Task: estimate the r²SCAN on HSE06 geometries result for an Au interstitial defect in monoclinic HfO2 (charge +2, spin 1/2, about Ci symmetry, nucleus: O with 1 Au at 2.10 Å and 3 Hf at 2.18 to 2.21 Å, 2.1 Å from the atom with the most spin, mean of 2 alike) (remark: this charge is never the stable one).
Answer: ¹⁷O quadrupolar coupling constant CQ -5.14 MHz and net spin within the atom's Voronoi cell 0.140 electrons

Task: estimate the r²SCAN on HSE06 geometries result for C on O's site next to interstitial H in α-quartz SiO2 [P3221] (charge 0, spin 1/2, about C1 symmetry, nucleus: O with 2 Si at 1.60 to 1.62 Å, 2.75 Å from the atom with the most spin).
Answer: ¹⁷O quadrupolar coupling constant CQ -4.79 MHz and net spin within the atom's Voronoi cell 0.021 electrons

Q: What does r²SCAN on HSE06 geometries give for a defect pair of an O vacancy and an Al vacancy in theta-Al2O3 (charge +1, spin 1, on the Al site with 4 O at a mean 1.77 Å and the O site with 3 Al at a mean 1.83 Å, about C1 symmetry, nucleus: O with 3 Al at 1.79 to 1.94 Å, 4.8 Å from the atom with the most spin)?
A: The ¹⁷O quadrupolar coupling constant CQ is -6.04 MHz and the net spin within the atom's Voronoi cell is 0.452 electrons.